Within HSE, RuB in #194 is found to have a calculated band gap of 0.00 eV. Within LAK, Sc4SbTeS2 in #10 is found to have a calculated band gap of 0.00 eV. Within HISS, PtNi3Al4 (100) in #139 (4.1 Å thick layer) is found to have a calculated band gap of 0.00 eV. Within GGA-PBEsol, BaPd2Ge (11-20) in #194 (10.9 Å thick layer) is found to have a calculated band gap of 0.00 eV. Within HSE06+D3(BJ), Ni2CuTeS5 in #8 is found to have a calculated band gap of 0.00 eV. Within HSE, a 2D sheet of Mo3S2SeTe3 in #8 (layer number N = 1) is found to have a calculated band gap of 1.76 eV. Within HSE, L10 VPt (101) (19.8 Å thick layer) is found to have a calculated band gap of 0.00 eV. Co3TlInO8 in #8 was studied in HSE12 (remark: doubtful), where its calculated band gap equals 1.58 eV. A 2D sheet of Y2OBr2 in #12 (layer count 2) was studied in rVV10, where its calculated band gap equals 0.00 eV. Rh4Co in #87 was studied in HISS, where its calculated band gap equals 0.00 eV. WMoGe2Si2 in #123 was studied in GGA-PBEsol, where its calculated band gap equals 0.00 eV. Ba2SeH2 (10-11) in #164 (6.9 Å thick layer) was studied in HISS, where its calculated band gap equals 3.12 eV. BaGaGeH in #156 was studied in HISS+SOC, where its calculated band gap equals 1.01 eV. Ta16AgAu in C2/m was studied in r²SCAN, where its calculated band gap equals 0.00 eV. Within r²SCAN50, HgPbSSe in #10 is found to have a calculated band gap of 3.91 eV. Within HSE06+D3(BJ), a 2D sheet of TaSn3S2Se6 in #10 (layer number N = 1) is found to have a calculated band gap of 0.00 eV.